Computed values

[r2SCAN ΔSCF on r2SCAN+rVV10 geometries] hydroxylated m-HfO2(-111) slab with 2.3 singly coordinated and 2.3 bridge-bonded OH groups per nm² of surface, surface Hf atom (bonded to 6 O and H; 1.7 Å below the adsorbate-free surface's top heavy atom) beside intact adsorbed Hf(NEt2)4, surface coverage 0.57 nm⁻² (remark: its lab check passed, but had no case like this; at best metastable, as a reacted form is lower; less sure for a transition metal in a compound): Hf 4f7/2 core-level shift excluding final-state screening, relative to the same line of the substrate = 0.14 eV